## clean TiN(100) surface with an adsorbed Mo_6 cluster, without surface reaction
RPBE results
remark: the same calculation in r2SCAN+rVV10 missed its lab check
energy of the heaped or upright form less the flat-lying form: -0.21 eV